Calculations on SiHMe3 adsorbed on a free monolayer of MoS2 (coverage 0.72 per nm², intact) with r2SCAN+rVV10 (remark: not checked against measurements) yield an adsorption energy (negative if bound) of -0.32 eV.
With RPBE//rev-vdW-DF2, we obtain for the reaction CCHCHCHCH(C)O* → CCHCCHCH(C)O* + H* on Ru(10-15) an activation barrier from the adsorbed reactant of 1.53 eV.
With HSE06-D3(BJ) on r2SCAN+rVV10 geometries, we obtain for a bilayer of H-MoSTe (S-Mo-Te from the bottom) on WSe2 in AbA AbA stacking (site letters run upward, cations lowercase and anions uppercase, layers constrained to equal in-plane lattice constants) (remark: not checked against measurements; sensitive to the layer spacing, which this method didn't relax) an energy relative to AbA BcB stacking of 151.28 meV per unit cell.
Calculations on the H-Ga pair (H$_{\mathrm{i}}$–Ga$_{\mathrm{Si}}$) in alpha-quartz SiO$_{2}$ (charge state 0) with r2SCAN yield a Bader charge of Si (one atom 3.1 Å from the defect's centre) of 3.25 e, a Bader charge of O (one atom 3.2 Å from the defect's centre) of -1.63 e, a Bader charge of O (mean over 2 atoms 3.4 Å from the defect's centre) of -1.63 e, a Bader charge of Si (one atom 3.4 Å from the defect's centre) of 3.25 e, a Bader charge of O (one atom 3.7 Å from the defect's centre) of -1.63 e and a Bader charge of Si (one atom 3.8 Å from the defect's centre) of 3.25 e.
Calculations on the gas-phase dissociative electron attachment e⁻ + Zr(NEtMe) → Zr⁻ + NEtMe with r2SCAN-D4//ωB97X-D3(BJ) (remark: not checked against measurements; a ground state's spin is unsure; an atom's spin-orbit lowering may be too small) yield a thermochemical threshold energy at 0 K of 2.71 eV.
Calculations on gaseous V(vinyl)Cl3⁻ (triplet, anion of: trichloro(vinyl)vanadium) with ωB97X-D3(BJ) yield a zero-point energy of 1.218 eV.
With LAK on r2SCAN geometries, we obtain for an In atom (bonded to 5 O and 1 H; to 6 O without the defect; 2.02 Å from the defect) at an O vacancy holding one H (charge +1; as H on metal; the missing O was bonded to 3 In and 1 Ga; nearest metals In at 2.1 Å, In at 2.4 Å, In at 2.5 Å, Ga at 3.2 Å and Ga at 3.4 Å) in amorphous In-Ga oxide (In:Ga = 3:1) (remark: such values missed their lab check, which had only other elements; a learned potential made the glass; includes a lasting rearrangement of the glass; the sign means little, as η is near 1) a quadrupole coupling C_Q of ¹¹⁵In of -123 MHz.
With transition-state theory on ωB97M-V//r2SCAN+rVV10, we obtain for the reaction O-H* + hexyne → O-(hexyne·H)* (hexyne = 3-hexyne) on amorphous Al2O3 with 7.2 OH per nm² (1.11 nm² cell, gas at 10 Pa) (remark: r2SCAN+rVV10 missed its lab check on sticking probabilities; a lower path may exist; includes a surface proton's move; one patch of a glass that a learned potential made; the slab has a lower form) a Arrhenius activation energy of the reaction from the adsorbed state (250 °C) of 1.98 eV, a log10 of the rate constant of the reaction from the adsorbed state in s⁻¹ (250 °C) of -8.0, a log10 of the reverse rate constant in s⁻¹ (250 °C) of -3.2 and a log10 of the forward rate per site in s⁻¹, ignoring the reverse reaction (250 °C) of -13.5.
Calculations on the Mo monomer on W(110) with a quarter of the first-layer atoms replaced by Pb with transition-state theory on PBEsol with r2SCAN+rVV10's prefactor (remark: not checked against measurements; the adatom is metastable, as it's lower once it enters or rearranges the surface; the added element's arrangement is assumed) yield a rate per path of hopping in the easiest direction (25 °C) of 1.4e-18 s⁻¹, a rate per path of hopping in the easiest direction (100 °C) of 2.1e-12 s⁻¹, a rate per path of hopping in the easiest direction (250 °C) of 2.3e-05 s⁻¹ and a rate per path of hopping in the easiest direction (400 °C) of 0.19 s⁻¹.
With r2SCAN, we obtain for an interstitial H2O (molecular or as 2 OH) in a-In-Ga-Zn-O with In:Ga:Zn = 1:2:1 (charge 0, as two hydroxyls, with O bonded to Ga at 1.94 Å, Zn at 2.23 Å, In at 2.29 Å, and O bonded to Ga at 2.10 Å, Ga at 2.13 Å, Zn at 2.44 Å) (remark: a learned potential made the glass) a highest harmonic wavenumber of the defect's atoms, with the host held of 3694 cm-1 and a mean Bader charge of that O of -1.28 e.
With PBEsol ΔSCF on r2SCAN+rVV10 geometries, we obtain for a surface Hf atom (bonded to 4 O and 2 F, and to Cl of the adsorbate; 0.9 Å below the adsorbate-free surface's top heavy atom) beside reacted SiMe3Cl (split into C3H9Si (on O) and Cl (on Hf)) on fluorinated monoclinic HfO2(001), with 7.6 bridging F per nm² (coverage 0.95 per nm²) (remark: its lab check passed, but had no case like this; one of several forms of this termination; the surface is metastable, as it has a lower form; its calibration, in a metal, may not carry over; other products may be lower; less sure for a transition metal in a compound) a core-level Hf 4f7/2 binding energy (from the vacuum level of the adsorbate-free surface, calibrated to one measured line) of 22.60 eV.
With LAK on r2SCAN geometries, we obtain for an H atom (neighbours In at 2.18 Å (which has 5 O); nearest O at 2.67 and 2.68 Å; H at 0.884 Å) at an O vacancy holding two H (charge +1; as H2; the missing O was bonded to 2 In, 1 Ga and 1 Zn; nearest metals Zn at 2.2 Å, Ga at 2.3 Å, In at 2.6 Å, In at 2.6 Å and Ga at 3.2 Å) in amorphous InGaZnO4 of low density (4.75 g/cm³) (remark: not checked against measurements; a learned potential made the glass; this form is never the stable one in HSE06) an isotropic ¹H hyperfine coupling of 264 MHz, a principal ¹H hyperfine value (smallest in size) of 257 MHz, a principal ¹H hyperfine value (middle in size) of 260 MHz and a principal ¹H hyperfine value (largest in size) of 274 MHz.
Calculations on an O atom (bonded to 4 Zn; 3.05 Å from the defect) at an O vacancy holding one H (charge +1; as H on metal; the missing O was bonded to 1 In, 1 Ga and 2 Zn; nearest metals Ga at 1.9 Å, Zn at 2.0 Å, Zn at 2.4 Å, In at 2.8 Å and Zn at 3.6 Å) in amorphous indium gallium zinc oxide with an atomic ratio of In:Ga:Zn = 1:3:6 with LAK on r2SCAN geometries (remark: such values missed their lab check; a learned potential made the glass) yield a quadrupole coupling C_Q of ¹⁷O of -0.64 MHz.
With LDA, we obtain for tetragonal (P42/nmc) ZrO$_{2}$ co-doped with Gd on 6.25% and Ce on 3.12% of the cation sites, with compensating vacancies on 1.56% of the O sites (σ = 0, single SQS configuration, Zr$_{29}$Gd$_{2}$CeO$_{63}$) (remark: not checked against measurements) a shortest edge of the pseudocubic cell of 5.065 Å, a middle edge of the pseudocubic cell of 5.076 Å and a longest edge of the pseudocubic cell of 5.105 Å.
Calculations on the reaction SiBr3I* → SiBr2I* + Br* on Si-terminated ZrSi2(021) (axes c < a < b) with RPBE//rev-vdW-DF2 (remark: not checked against measurements) yield a reaction energy (each species adsorbed separately) of -1.06 eV.
With r2SCAN+rVV10, we obtain for a gain peak (mostly the antisymmetric deformation of CH3 bonded to Si) in the infrared difference spectrum (after less before, reacting groups only, field normal to the surface, 20 cm-1 line width) of the step SiH3CH3(g) → SiH2CH3* + H* (at the two atoms of one dimer (bare Si and bare Si)) on bare Si(001)-2×1 (cell covering 2.4 square nanometres) (remark: not checked against measurements; this method's intensities are noisy on Si and Ge, and weak ones by twofold or more; the product may have lower forms) an infrared intensity gained (per cell, as that of one line of the same height) of 3.5 km/mol.
With HSE06, we obtain for Rh on B's site in h-BN (P63/mmc) a distance from the Rh atom to its nearest neighbour, N (charge -2) of 1.98 Å, a displacement of the Rh atom from the lattice site (charge -2) of 1.28 Å, a distance from the Rh atom to its nearest neighbour, N (charge -3) of 2.08 Å and a displacement of the Rh atom from the lattice site (charge -3) of 1.04 Å.
Calculations on a substitutional P impurity at the Al site (P$_{\mathrm{Al}}$) in Al1 N1 (charge -1, spin 1/2, about Cs symmetry, nucleus: P with 2 N at 1.77 Å, part of the defect and with the most spin) with DD-PBE0 on HSE06 geometries (remark: this charge is never the stable one; the isotropic part lacks core polarization) yield an isotropic ³¹P hyperfine coupling a of 483 MHz and an axial ³¹P hyperfine coupling b (A∥ = a + 2b) of 224 MHz.
Calculations on the reaction Ir(EtCp)(cod)* → Ir(cyclo[CCH2CH2CHCHCH2CH2CH])(EtCp)* + H* on Ir(211) (cod: 1,5-cyclooctadiene) with harmonic transition-state theory on r2SCAN+rVV10//rev-vdW-DF2 (remark: the same calculation in rev-vdW-DF2 missed its lab check on barriers) yield a log10 of the forward rate constant in s⁻¹ (200 °C) of 11.7, a log10 of the forward rate constant in s⁻¹ (300 °C) of 12.1, a log10 of the forward rate constant in s⁻¹ (400 °C) of 12.3, a log10 of the backward rate constant in s⁻¹ (300 °C, per site at unit coverages) of -5.2 and a log10 of the reaction probability per collision from the gas (300 °C) of 0.0.
With r2SCAN, we obtain for NaTl (P63/mmc) (r2SCAN structure) a product ρλ of resistivity and mean free path (constant mean free path, along a) of 42.6 ×10⁻¹⁶ Ω m², a product ρλ of resistivity and mean free path (constant mean free path, along c) of 280 ×10⁻¹⁶ Ω m² and a product ρλ of resistivity and mean free path (constant mean free path, from the conductivity's mean over directions) of 59.3 ×10⁻¹⁶ Ω m².
Calculations on the reaction TaCl5 → TaCl4* + Cl* at a full inhibitor layer of (dimethylamino)trimethylsilane (bound by SiMe3(NMe2) → SiC5H14N* + ½ H2; 2.0 per nm²) on pristine Mo(110) (cell footprint 1.54 nm²) with rev-vdW-DF2//r2SCAN+rVV10 (remark: not checked against measurements; the inhibitors move aside, over an unknown barrier) yield a reaction energy (from the separated reactants to the adsorbed products) of -3.72 eV.
With DLPNO-CCSD(T)/CBS//B3LYP-D4 plus ωB97M-V/SMD solvation, we obtain for the HF-assisted reaction of H2O with SiH(SiH$_{3}$)$_{2}$-H (Si cluster model) that breaks the Si–H bond in aqueous solution (3 additional explicit water molecules, 1 M etchant, direct pathway without an adduct, not the lowest path found) (remark: this method missed its lab check) a Gibbs energy barrier at 25 °C (largest rise from the reactants or any minimum reached first) of 153.3 kJ/mol.
With DD-r2SCAN, we obtain for a substitutional Na impurity at the Ga site (Na$_{\mathrm{Ga}}$) in Ga1 N1 (lowest formation energy configuration for each q) (remark: not checked against measurements) a relaxation volume (charge -1, Fermi level at the valence band top) of 8.3 Å³, a relaxation volume (charge -1, Fermi level at the conduction band bottom) of 2.2 Å³, a slope of the formation energy with tensile biaxial strain in the (001) plane (charge -1, Fermi level at the valence band top) of -142 meV/%, a slope of the formation energy with tensile strain under uniaxial stress along [100] (charge -1, Fermi level at the valence band top, minimum over orientations) of -63 meV/% and a slope of the formation energy with tensile strain under uniaxial stress along [100] (charge -1, Fermi level at the valence band top, maximum over orientations) of -41 meV/%.
Calculations on oxygen occupying an interior nitrogen site in suspended monolayer WSi$_{2}$N$_{4}$ with HSE06 (remark: such sites, shapes and spins missed their lab check) yield a net spin moment (charge -1) of 0.0 μB, a distance from the O atom to its nearest neighbour, W (charge -1) of 2.03 Å and a Bader charge of the O atom (charge -1) of -1.15 e.
Calculations on an O atom (bonded to 1 In and 2 Ga; 2.43 Å from the defect) at interstitial H (charge -1; as a hydroxyl; nearest metals Ga at 2.4 Å, Ga at 2.7 Å, In at 2.7 Å, Ga at 2.8 Å and Ga at 3.1 Å) in amorphous In-Ga-Zn oxide (In:Ga:Zn = 2:1:1) with r2SCAN (remark: not checked against measurements; a learned potential made the glass; the structure isn't a minimum in HSE06; it may ionize in a larger cell; metals trap two of the electrons, and in HSE06 such forms are almost never as stable as charge +1; without the cell's charged background, about 0.2 eV higher per unit of positive charge; with the core hole its sign may differ) yield an initial-state O 1s binding-energy shift (relative to its element's mean in the defect-free film) of -0.47 eV and an initial-state O 1s binding-energy shift (relative to the same atom without the defect) of -0.03 eV.
Calculations on a lone molybdenum (Mo) atom on free-standing pristine monolayer 1H-MoS$_{2}$, lattice stretched 4% in both in-plane directions with RPBE on r2SCAN+rVV10 geometries (remark: not checked against measurements; may not be converged; a trap on the path costs more to leave; assumes that the spin changes freely) yield a barrier to pass through the sheet from where it lands of 0.12 eV.
With rev-vdW-DF2, we obtain for Al(CH2CHCH2)(CH3) adsorbed on Al/Co-terminated CoAl(110) a shortest bond from adsorbate Al to surface Co of 2.27 Å, a shortest bond from adsorbate Al to surface Al of 2.80 Å, a shortest bond from adsorbate C to surface Co of 2.06 Å, a longest Al-C bond length within the adsorbate of 2.46 Å and a longest C-C bond length within the adsorbate of 1.49 Å.
With HSE06-D3(BJ)//r2SCAN+rVV10, we obtain for the reaction O-H* + Hf(NMe2)4 → O-Hf(NMe2)3* + HNMe2 (Hf(NMe2)4 = tetrakis(dimethylamido)hafnium) at a full inhibitor layer of trimethoxy(propyl)silane (bound by Si(nPr)(OMe)3 + H* → SiC5H13O2* + CH4O; 1.6 per nm²), less one molecule per cell, on a-Ta$_{2}$O$_{5}$ with a surface OH coverage of 4.7 per nm² (cell footprint 1.27 nm²) (remark: not checked against measurements; a higher saddle may lie on the way; an unconfirmed saddle; one patch of a glass that a learned potential made; the slab has a lower form) a transition-state energy (relative to the separated reactants) of -1.42 eV.
Calculations on an O atom (bonded to 2 In and 2 Zn; 3.55 Å from the defect) at interstitial H (charge +1; as a hydroxyl; nearest metals In at 2.5 Å, In at 2.6 Å, Zn at 2.8 Å, In at 3.1 Å and Ga at 3.3 Å) in amorphous In-Ga-Zn oxide (In:Ga:Zn = 10:1:1) with r2SCAN (remark: such values missed their lab check; a learned potential made the glass) yield a quadrupole coupling C_Q of ¹⁷O of 1.79 MHz and a field-gradient asymmetry η of 0.64.
Calculations on the reaction C2H6* → 2 CH3* on Si-terminated tetragonal MoSi2(112) with RPBE//rev-vdW-DF2 yield an energy of the transition state relative to the gas-phase reactant of 2.19 eV.
Calculations on ytterbium-doped wurtzite GaN (4.17% of cation sites) (σ = 0, single SQS configuration, Ga$_{46}$Yb$_{2}$N$_{48}$) with r2SCAN+rVV10 yield an effective coordination number of Ga of 4.0, a mean bond length of Ga of 1.948 Å, an effective coordination number of Yb of 4.0, a mean bond length of Yb of 2.154 Å, an effective coordination number of N of 3.9 and a mean bond length of N of 1.952 Å.
Calculations on the electron-induced dipolar dissociation of gaseous GeH(NH$_{2}$)$_{3}$ into GeH(NH$_{2}$)$_{2}$⁺ and NH$_{2}$⁻ with r2SCAN-D4//ωB97X-D3(BJ) (remark: not checked against measurements) yield a thermochemical threshold energy at 0 K of 9.28 eV.